Simulation summary

Q: What does DFT-r2SCAN give for the O_i defect in N2 Ta1 Ti1 (space group I41/amd, #141) (O2 partial pressure of 1 bar, provided no compound precipitates) (remark: not checked against measurements; the real crystal is probably full of vacancies, unlike this ideal one)?
A: The common logarithm of the equilibrium O-to-host atom ratio in solid solution at 100 °C is -15.5, the common logarithm of the equilibrium O-to-host atom ratio in solid solution at 400 °C is -10.9 and the common logarithm of the equilibrium O-to-host atom ratio in solid solution at 800 °C is -8.7.

Q: What does DFT-PBEsol give for Hf0.5Zr0.5O2 (polar orthorhombic, No. 29) doped with Y on 12.5% of cation sites and F on 6.25% of anion sites (zero pressure, single Hf14Zr14Y4O60F4 SQS realization, uniform (no nucleation or domain walls) switching via Pbcm with through-plane O displacement past the cations) (remark: the same calculation in r2SCAN+rVV10 missed its lab check; real films switch at far lower fields)?
A: The intrinsic coercive field from the maximum slope of the switching path, forward is 16.3 MV/cm and the intrinsic switching field from the maximum slope of the energy path, backward is 15.9 MV/cm.

Q: What does DFT-r2SCAN give for an O atom (bonded to 1 In and 3 Zn; 2.66 Å from the defect) at interstitial H (charge +1; as a hydroxyl; nearest metals Ga at 2.5 Å, In at 2.7 Å, Zn at 2.7 Å, Zn at 2.7 Å and Zn at 2.9 Å) in amorphous indium gallium zinc oxide with an atomic ratio of In:Ga:Zn = 1:1:2 (remark: not checked against measurements; a learned potential made the glass; without the cell's charged background, about 0.2 eV higher per unit of positive charge; with the core hole its sign may differ)?
A: The initial-state contribution to the O 1s binding energy shift from the average over O atoms in the defect-free film is 0.45 eV and the O 1s binding energy shift in the initial-state approximation, relative to the same atom without the defect is 0.56 eV.

Q: What does DFT-PBEsol give for Pca2₁ HfO2 with Sr on 3.12% and Mo on 3.12% of the cation sites (zero external stress, one special quasi-random Hf30SrMoO64 cell, domain-wall-free switching with interchange of the spacer and polar layers) (remark: the same calculation in r2SCAN+rVV10 missed its lab check; another path to the same state is lower; real films switch at far lower fields)?
A: The intrinsic coercive field from the maximum slope of the switching path, forward is 11.6 MV/cm and the intrinsic switching field from the maximum slope of the energy path, backward is 12.2 MV/cm.

Q: What does harmonic transition-state theory on RPBE//rev-vdW-DF2 give for Cu(hfac)(cod)* → Cu(cyclo[CH2CH2CHCHCH2CHCHCH])(hfac)* + H* on the Al-terminated θ-CuAl2(001) surface with 3.8 C2H5 nm⁻² preadsorbed (1.83 nm² cell, cod: 1,5-cyclooctadiene, hfac: hexafluoroacetylacetonate) (remark: the layer rearranges into a higher form than its reference, and a lower one may exist; an adsorbed state may be short-lived; it may split as it lands; the surface itself rearranges; may be too fast, as any rise to the separated fragments isn't counted; the reactant is unbound in this method, so this means little)?
A: The log10 k_fwd (s⁻¹) at 200 °C is 0.0, the log10 k_fwd (s⁻¹) at 300 °C is 2.3 and the log10 k_fwd (s⁻¹) at 400 °C is 4.0.

Task: estimate the RPBE on r2SCAN+rVV10 geometries result for Sr adatom on free-standing 1L 1H-WS2 with one top-face S atom exchanged for O (remark: not checked against measurements; assumes that the spin changes freely).
Answer: penetration barrier from above, relative to the landing site 8.45 eV and energy barrier for penetration through the sheet from below, measured from the landing site 7.84 eV

Q: What does DFT-r2SCAN give for N_O with added H near the a-HfO2/a-InGa3Zn2O8 interface (at a depth of 2.3 Å in amorphous InGa3Zn2O8 from interface 1) (remark: one site in one model; includes a wider rearrangement of the stack; not checked against measurements)?
A: The energy gain on capture of a free H atom (positive if bound) without change of the charge state +2 is 3.69 eV, the energy gain on capture of a free H atom (positive if bound) without change of the charge state +1 is 3.76 eV, the energy gain on capture of a free H atom (positive if bound) without change of the charge state 0 is 4.66 eV and the Eb(H) at EF = EC of a-InGa3Zn2O8 (vs. free H atom, Eb > 0 means bound) is 4.51 eV.

Q: What does LAK on r2SCAN geometries give for a Zn atom (bonded to 4 O at 1.95 to 2.05 Å) (the 3rd highest in coupling of 3 such) in amorphous In-Ga-Zn oxide (In:Ga:Zn = 1:1:4) (defect-free, quenched sample 5) (remark: such values missed their lab check; a learned potential made the glass)?
A: The ⁶⁷Zn quadrupole coupling constant (C_Q) is -16.0 MHz.

Task: estimate the r2SCAN molecular dynamics result for one impact of a neutral 25 eV H atom on rearranged amorphous SiO2 with F (incident at 90° to the surface plane, undeflected path 0.56 Å from F and 0.92 Å from Si, respectively 1.4 and 2.3 Å beneath the highest host atom, depth positive below that atom, target temperature 0 K) (remark: one trajectory, not a mean; a learned potential made the glass).
Answer: distance of the incident particle from the nearest target atom 6.2 fs into the simulation 1.22 Å, distance of the incident particle from the nearest target atom 7.2 fs into the simulation 0.98 Å, distance of the incident particle from the nearest target atom 19.7 fs into the simulation 0.86 Å, distance of the incident particle from the nearest target atom 26.8 fs into the simulation 0.58 Å, distance of the incident particle from the nearest target atom 33 fs into the simulation 1.65 Å and distance of the incident particle from the nearest target atom 50.6 fs into the simulation 2.14 Å

Task: estimate the PBEsol on rescaled r2SCAN geometries result for a free-standing 0.48 nm thick (110) film of HfN (space group Fm-3m) (3 atomic layers, 300 K, current along [1-10]) (remark: not checked against measurements).
Answer: Sharvin conductance per unit width 7.05 G₀/nm, ballistic electrical conductance divided by cross-section area 1.15 ×10¹⁵ S/m², ballistic G/A as a fraction of the bulk value 0.982, fraction of bulk conductivity at the same constant scattering time 0.547 and relative contribution of the majority spin channel to the total ballistic conductance 62 %

Task: estimate the HSE06 ΔSCF result for a C atom (bonded to 3 C at 1.56 to 1.57 Å; 0.5 Å from the defect's centre; 6.5 Å into the 4H-SiC from the interface) at a Si vacancy (charge +1; spin moment 1 μB; 6.8 Å into the 4H-SiC from the interface) in a stack of SiO2-covered 4H-SiC(11-20) (remark: atoms' shifts narrowly missed their lab check; one small model of the interface; the mean of any spin-split line; atoms move off their sites).
Answer: change in the same atom's C 1s binding energy on introducing the defect 2.65 eV

Q: What does r2SCAN+rVV10 give for a shorted capacitor of monoclinic (P21/c) ZrO2 (001) between Ni(001) electrodes (8 cation planes thick, clamped to the polar phase's lattice, twofold axis a along the polar phase's long axis, fcc Ni strained to fit the film, abrupt single-domain model, at the narrower of its two interfaces) (remark: not checked against measurements)?
A: The density of atomic contacts across the interface between film-side O and electrode-side Ni is 11.3 per nm², the shortest distance from a film oxygen atom to an electrode nickel atom is 1.92 Å, the ⟨d⟩ of O(film)–Ni(electrode) contacts is 1.96 Å, the density of atomic contacts across the interface between film-side Zr and electrode-side Ni is 30.0 per nm², the shortest distance from a film zirconium atom to an electrode nickel atom is 2.60 Å and the ⟨d⟩ of Zr(film)–Ni(electrode) contacts is 3.20 Å.

Q: What does ωB97X-D3(BJ) give for the post-reaction complex of the ligand exchange TiHCl3 + SiH4 → TiH2Cl2 + SiH3Cl in the gas phase (2S+1 = 1)?
A: The silicon–chlorine distance for the bond that the reaction forms is 2.11 Å and the silicon-chlorine bond order from Mayer analysis for the bond that the reaction forms is 0.91.

Task: estimate the PBE0-D3(BJ)//ωB97X-D3(BJ) result for the gas-phase reaction InCl3 + HBr → InBrCl2 + HCl (remark: the same calculation in ωB97M-V missed its lab check on activation energies; the saddle lies below the separated products).
Answer: enthalpy barrier at 298 K with respect to the free reactants on the singlet potential energy surface -31.4 kJ mol⁻¹

Q: What does DFT-HSE06 give for the Sc_Hf-Sc_Hf associate in monoclinic hafnia (lowest-energy configuration for each charge state) (remark: the pair may not be bound; not checked against measurements)?
A: The charge-state -2 relaxation volume, Fermi level pinned to the valence band edge is 1.6 Å³, the relaxation volume at charge -2, Fermi level at the bottom of the conduction band is 1.4 Å³, the gradient of formation energy against tensile biaxial strain, (001) plane, charge -2, p-type limit (EF at VBM) is -81 meV/% and the dE_f/dε (uniaxial stress ∥ [100], tensile ε > 0, q = -2, EF = E_VBM) is -86 meV/%.

Q: What does HSE06-D3(BJ)//r2SCAN+rVV10 give for the reaction Zn(CH3)2(g) + H* → ZnCH3* + CH4(g) (exchange with a surface group; the molecule's C atom bonds to the surface group's H atom, and the rest of the molecule stays on the surface) at a surface P atom on H-covered InP(001)-2×2 (one H on each dimer, 1.39 nm² cell) (remark: not checked against measurements)?
A: The energy barrier measured from the adsorbed state is 0.99 eV, the transition state energy with respect to the isolated reactants is 0.28 eV, the activation energy of the reverse reaction starting from the adsorbed products is 1.71 eV and the overall energy barrier including desorption (largest rise from any state to a later one) is 0.99 eV.

Q: What does harmonic transition-state theory on RPBE//rev-vdW-DF2 give for the elementary step Nb(CH3)3Cl2* → Nb(CH2)(CH3)2Cl2* + H* on NbSi2(10-12) (Si termination) with N(CH3)2 pre-adsorbed at 3.3 per nm² (1.53 nm² surface supercell) (remark: the layer rearranges into a higher form than its reference, and a lower one may exist; the search may have missed a lower arrangement of the layer; may be too fast, as any rise to the separated fragments isn't counted; the reactant is unbound in this method, so this means little)?
A: The log10 k_fwd (s⁻¹) at 200 °C is 9.0, the log10 k_fwd (s⁻¹) at 300 °C is 9.7 and the log10 k_fwd (s⁻¹) at 400 °C is 10.2.

Task: estimate the PBEsol ΔSCF on HSE06+D3(BJ) geometries result for an O atom (bonded to 2 Hf at 1.91 to 1.97 Å with an angle of 122°; 2.3 Å from the defect's centre; 1.2 Å into the amorphous HfO2 from the interface) at an O vacancy (charge +2; 3.1 Å into the amorphous HfO2 from the interface) in a stack of monolayer MoS2 capped with amorphous HfO2 (remark: atoms' shifts narrowly missed their lab check; one small model of the interface).
Answer: O 1s core-electron binding energy shift (ΔCEBE), zeroed at the interior average of the amorphous HfO2 film without the defect -0.07 eV, initial-state component of the O 1s binding-energy shift, referenced to the average peak position inside the pristine a-HfO2 0.13 eV and screening contribution to the O 1s binding-energy shift with respect to the average inside the a-HfO2 without the defect -0.20 eV

Task: estimate the DFT-r2SCAN result for an ordered alloy formed by replacing 1 out of every 16 Ru atoms with Cu in ruthenium metal (Ru) (space group P63/mmc, #194) (cell formula Ru15Cu, SG P-6m2, charge 0, tensile axis [0001], other σij = 0) (remark: run without spin, though a magnetic state lies lower at the highest stress).
Answer: true tensile stress σ at ε = 1% 5.13 GPa, true tensile stress σ at ε = 2.5% 12.3 GPa, true tensile stress σ at ε = 5% 22.5 GPa, true tensile stress σ at ε = 7.5% 30.2 GPa, true tensile stress σ at ε = 8.8% 32.3 GPa and true tensile stress σ at ε = 10% 32.8 GPa

Task: estimate the ωB97M-V//r2SCAN+rVV10 result for the reaction Al* + 3 F* + Al(CH3)3(g) → Al vacancy + AlF2(CH3)(g) + AlF(CH3)2(g) at a top Al atom (originally bonded to 3 F and 3 O) on fluorine-passivated α-Al2O3(0001) with 10.2 fluorine atoms per nm² (1.37 nm² supercell with the surface rebuilt) (remark: r2SCAN+rVV10 missed its lab check on which materials etch; the surface has many rebuilt forms, and lower ones may exist).
Answer: total reaction energy per atom removed 4.23 eV

Q: What does r2SCAN on HSE06 geometries give for the Co_Sn defect in cassiterite (stannic oxide) (charge -1, spin 2, about D2h symmetry, nucleus: Sn with 6 O at 2.03 to 2.09 Å, 3.68 Å from the atom with the most spin, mean of 4 alike) (remark: the isotropic part lacks core polarization)?
A: The isotropic ¹¹⁹Sn hyperfine coupling constant A_iso is -3.64 MHz and the A_dip(¹¹⁹Sn) (A∥ = A_iso + 2A_dip) is -1.00 MHz.

Task: estimate the DFT-r2SCAN result for an O atom (neighbours Ga at 1.86 Å (which has 4 O), In at 2.11 Å (5 O), In at 2.11 Å (5 O); 2.7 Å from the defect) at an O vacancy holding two H (charge 0; as two H on metals; the missing O was bonded to 2 In, 1 Ga and 1 Zn; nearest metals In at 2.0 Å, Ga at 2.3 Å, Zn at 2.6 Å, In at 2.6 Å and Zn at 3.5 Å) in amorphous InGaZnO4 of low density (4.75 g/cm³) (remark: such values missed their lab check; a learned potential made the glass; includes a lasting rearrangement of the glass).
Answer: ¹⁷O C_Q 5.42 MHz and EFG asymmetry parameter η 0.56

Task: estimate the DFT-r2SCAN result for a Ga atom (bonded to 6 O; 3.48 Å from the defect) at interstitial H (charge -1; as H on metal; nearest metals In at 1.8 Å, In at 2.1 Å, In at 3.1 Å, Ga at 3.3 Å and Ga at 3.3 Å) in amorphous In-Ga oxide (In:Ga = 1:1) (remark: not checked against measurements; a learned potential made the glass; usually not the lowest form at this charge; includes a lasting rearrangement of the glass; without the cell's charged background, about 0.2 eV higher per unit of positive charge; with the core hole its sign may differ).
Answer: initial-state contribution to the Ga 1s binding energy shift from the average over Ga atoms in the defect-free film -0.27 eV and Ga 1s binding energy shift in the initial-state approximation, relative to the same atom without the defect 0.19 eV

Task: estimate the optB86b-vdW on r2SCAN geometries result for the neutral v_Hf defect in hafnium monocarbide (HfC) (space group Fm-3m, #225) (rich limits from the elemental reference phases or the onset of spontaneous vacancy formation, neglecting secondary compound phases) (remark: not checked against measurements; the vacancy reconstructs).
Answer: formation energy in the Hf-rich limit 8.36 eV and formation energy in the C-rich limit 6.94 eV

Q: What does rev-vdW-DF2 give for atomic F on the Si-terminated tetragonal WSi2(112) surface (the most weakly bound atom of an adsorbed layer of 9.7 F atoms/nm² (8 per cell), with the others left on the surface, most stable site) (remark: metastable, as a structure with another adatom moved lies lower)?
A: The perpendicular height of fluorine measured from the outermost atoms of the clean surface is 1.65 Å, the distance from the fluorine atom to its nearest silicon neighbor is 1.63 Å, the distance from F to its nearest F neighbor in the adlayer is 2.51 Å and the net charge on fluorine (Bader partitioning) is -0.83 e.

Task: estimate the DFT-r2SCAN result for an O atom (bonded to 2 In and 2 Zn; 3.26 Å from the defect) at an O vacancy (charge 0; the missing O was bonded to 5 Zn; nearest metals Zn at 1.7 Å, Zn at 1.8 Å, Zn at 2.0 Å, Zn at 2.1 Å and Zn at 2.5 Å) in amorphous In-Zn oxide (In:Zn = 1:2) (remark: such values missed their lab check; a learned potential made the glass; it may ionize in a larger cell).
Answer: ¹⁷O C_Q -2.20 MHz and EFG asymmetry parameter η 0.81

Q: What does r2SCAN ΔSCF on r2SCAN+rVV10 geometries give for an F atom (in CF2; bonded to C; one of 2 alike) of reacted CF2 (turned into CClF2 (with Cl from the slab, on Si)) on Cl-terminated Si(111) (one Cl per top-layer Si atom) (θ = 0.87 nm⁻²) (remark: other products may be lower)?
A: The F 1s BE (vs. E_vac of the adsorbate-free surface, one-point calibration to experiment) is 692.03 eV.

Q: What does RPBE//rev-vdW-DF2 give for Ir(CH2CHCHCH2)Cp adsorbed on Ir(111) precovered with 1.9 (Cp) per nm² (1.61 nm² surface supercell) (remark: the same calculation in rev-vdW-DF2 missed its lab check on clean surfaces; the layer has a lower arrangement that the search missed)?
A: The formation energy (against Ir(CH2CHCHCH2)Cp(g)) is 0.48 eV.

Q: What does LAK on r2SCAN geometries give for a Zn atom (bonded to 4 O; 3.83 Å from the defect) at an O vacancy holding one H (charge -1; as H on metal; the missing O was bonded to 3 In and 1 Zn; nearest metals Zn at 1.8 Å, In at 1.9 Å, Zn at 2.0 Å, In at 2.8 Å and In at 3.7 Å) in amorphous In-Zn oxide (In:Zn = 1:3) (remark: such values missed their lab check; a learned potential made the glass; it may ionize in a larger cell; metals trap two of the electrons, and in HSE06 such forms are almost never as stable as charge +1; includes a lasting rearrangement of the glass)?
A: The ⁶⁷Zn quadrupole coupling constant (C_Q) is -13.2 MHz.

Q: What does ωB97M-V//r2SCAN+rVV10 give for the reaction Hf* + 4 F* + 3 CH3OH(g) → HfF(OCH3)3(g) + 3 HF(g) at the added Hf atom (originally bonded to 6 F) on HfF4(100) carrying one additional HfF4 formula unit (surface unit cell of 1.52 nm²) (remark: r2SCAN+rVV10 missed its lab check on which materials etch)?
A: The total reaction energy per atom removed is 3.40 eV.

Task: estimate the r2SCAN+rVV10//rev-vdW-DF2 result for TaCl4 adsorbed on the Al-terminated Al3Ta(110) surface pre-covered by 4.3 I nm⁻² (1.4 nm² surface supercell) (remark: the same calculation in rev-vdW-DF2 missed its lab check on clean surfaces; the layer rearranges into a higher form than its reference, and a lower one may exist; an adsorbed state may be short-lived; the program warned about an electronic state).
Answer: change in E_ads with respect to the pristine surface (positive = less strongly bound) 1.75 eV

Task: estimate the DFT-r2SCAN result for H_i at the Ga-terminated core of the 90° Shockley partial in gallium antimonide (GaSb) (space group F-43m, #216) (Burgers vector 1/6⟨112⟩, line along ⟨110⟩, glide plane (111), core structure: glide set, with the double-period reconstruction, one defect per 17.3 Å of line).
Answer: shortest bond length of H at the dislocation core in the +1 charge state 1.68 Å, net atomic charge of H at the dislocation core from Löwdin population analysis, charge state +1 -0.11 e, distance of the lowest-energy site from the dislocation core centre, charge state +1 1.9 Å and excess Voronoi volume of its most stable site in the clean dislocation core, for charge state +1 -1.3 %